Computed values

compound; symmetry; method; remark; mixing enthalpy with respect to I4/mmm YRh2B2C and I4/mmm YRh2Ga2C [meV/atom]
YRh2GaBC; Fmm2, orthorhombic; DFT-r2SCAN; doubtful: the cell and its end members may not have kept one structure; -2.939
Y2Rh4GaB3C2; Amm2, orthorhombic; PET-MAD-S 1.6 (machine-learned potential); doubtful: the cell and its end members may not have kept one structure; 53.56